Zn₃Se₂Te (P3m1), Oᵢ⁰ center, 48-atom cell, μ_i = μ_i(pure element) by HSE06 (remark: doubtful: it includes the strain energy of another functional's geometry) => defect formation enthalpy ΔH_f -0.1 eV
Ni4Pd2InSn (Amm2) by r2SCAN => mean density of states in a window of roughly ±0.4 eV centred on E_F 0.976 states/eV per atom
ordered Ga₀.₄Al₀.₆P (C2), (100) surface plane, t_film = 8.6 Å by HSE06 => electron affinity 4.4 eV
AlB2-type ZrB₂, Al(Zr) center, 1 of 8 replaced by PBEsol+U => mean density of states in a window of roughly ±0.4 eV centred on E_F 0.103 states/eV per atom
triclinic NbS₃, Bi(Nb) center (site 1 of 2), 1 of 8 replaced by r2SCAN (remark: doubtful: it includes the strain energy of another functional's geometry) => energy of substitution 3.6 eV
ordered CuIn₀.₅Ga₀.₅O₂ (P3̄m1), Cuᵢ⁰ center, 32-atom cell, μ_i = μ_i(pure element) by PBEsol => defect formation enthalpy ΔH_f 2.7 eV
Ag₂BaSiSe₂Te₂ (C2) by PBEsol => calculated E_LUMO − E_HOMO 0.151 eV, calculated largest E_g near the Fermi energy 0.340 eV
Al₆CuNi₂Rh₃ (C2/m) by HSE06 (remark: doubtful: it includes the strain energy of another functional's geometry) => E_f -0.9 eV/atom
Fe₂Yb (P6₃/mmc) by PET-OMat-S (machine-learned potential) => V/N 15 Å^3/atom
Ta2NbCo9 (R-3m), (0001) surface, 18.5 Å film by HSE06 (remark: doubtful) => workfunction 5.0 eV
Ta4WRu, (110) film, about 9 Å thick by r2SCAN => mean density of states in a window of roughly ±0.2 eV centred on E_F 0.728 states/eV per atom
ZrTeSe₄ (P2/m) by SevenNet-0+D3(BJ) (machine-learned potential) => Voigt–Reuss–Hill shear modulus 8.04 GPa, Young's modulus (Voigt–Reuss–Hill average) 21.63 GPa, ν_H 0.344